AlInO2Cl2 (space group Pmm2, #25) / PBEsol+D3(BJ) (remark: doubtful: the cell and its end members may not have kept one structure) / energy relative to the composition-weighted average of InOCl and AlOCl in their Pmmn forms 79.52 meV per atom